{"compound": "Cu3La4Si", "space_group": "Pm, monoclinic", "method": "r2SCAN", "density [g/cm^3]": 6.41, "E_compound − E_competing phases [meV/atom]": 44, "cohesive energy per atom [eV per atom]": 4.31, "density of states at the Fermi energy [per eV per atom]": 0.83}
{"compound": "Ga9La2Rh3", "space_group": "C2/c, monoclinic", "method": "r2SCAN", "density [g/cm^3]": 8.25, "E_compound − E_competing phases [meV/atom]": -20, "cohesive energy per atom [eV per atom]": 4.30, "density of states at the Fermi energy [per eV per atom]": 0.35}
{"compound": "Bi2Ca3O7", "space_group": "Cmc2_1, orthorhombic", "method": "r2SCAN+rVV10", "formation energy per atom [eV per atom]": -2.22}
{"compound": "S2Sc4Te", "space_group": "Cmcm, orthorhombic", "method": "PBEsol", "formation energy per atom [eV per atom]": -1.53}